- Li₄GeO₄ (Cmcm, orthorhombic): r²SCAN+rVV10 E_f -2.18 eV/atom
- LiAgCo₂O₄ (P6₃/mmc, hexagonal): r²SCAN+U E_f -1.31 eV/atom
- MoO(OH)₃ (P1, triclinic): r²SCAN+U+rVV10 E_f -1.36 eV/atom
- SrCu₂O₂ (I4₁/amd, tetragonal): GGA-PBE E_f -1.37 eV/atom
- Hg2NiPdS4 (C2/c): r²SCAN+rVV10 E_f -0.32 eV/atom
- CuZnMn₃O₈ (Cm, monoclinic): GGA-PBE E_f -1.47 eV/atom
- BaAl2Te4 (I422): r²SCAN+rVV10 E_f -1.05 eV/atom
- BaLaCo₄As₄ (P4/mmm, tetragonal): r2SCAN meta-GGA E_f -0.69 eV/atom
- K₃TaSe₆ (P1, triclinic), ISPIN = 1: r2SCAN meta-GGA E_f -1.02 eV/atom
- LiSn (R3̄m, rhombohedral): r2SCAN meta-GGA E_f -0.30 eV/atom [experiment: LiSn (ζ): formation enthalpy -70.2 kJ/mol]
- Mg(ClO₄)₂ (P2₁/c, monoclinic): r2SCAN meta-GGA E_f -0.53 eV/atom [experiment: formation enthalpy -135.97 kcal/mol (298 K)]
- RbCrCl₃ (P2₁/c, monoclinic): r²SCAN+U+rVV10 E_f -1.75 eV/atom
- RhPdAl₂ (Fm3̄m, cubic): r2SCAN meta-GGA E_f -0.97 eV/atom
- GdIrB₂ (Pnma, orthorhombic): r2SCAN meta-GGA E_f -0.75 eV/atom
- Y₂Os₂Al₂B (I4/mmm, tetragonal): r2SCAN meta-GGA E_f -0.56 eV/atom
- MnSeO₃ (Pnma, orthorhombic): r²SCAN+rVV10 E_f -1.39 eV/atom [experiment: MnSeO3 (amorphous): formation enthalpy -165.9 kcal/mol (298 K, solution calorimetry)]
- PbThOSe₂ (P4/nmm, tetragonal): r²SCAN+rVV10 E_f -2.16 eV/atom
- ordered Ba₀.₅Sr₀.₅I₂ (P2₁/c, monoclinic): HSEsol E_f -1.95 eV/atom
- Zr₄GeSb₇ (Pm, monoclinic): r2SCAN meta-GGA E_f -0.64 eV/atom
- TiF₄ (Pmmn, orthorhombic): r²SCAN+rVV10 E_f -3.64 eV/atom [experiment: TiF4 (Pnma): formation enthalpy -1649.3 kJ/mol, or -3.4188 eV/atom (298.15 K)]
- Tl4SnSBr4 (Pm): r²SCAN+rVV10 E_f -0.79 eV/atom
- SmBi₂O₄I (P4/mmm, tetragonal): r²SCAN+rVV10 E_f -2.12 eV/atom
- KAu2Zn2 (P-3m1): r2SCAN meta-GGA E_f -0.13 eV/atom
- BC₂N (Pmm2, orthorhombic): r²SCANh E_f -0.16 eV/atom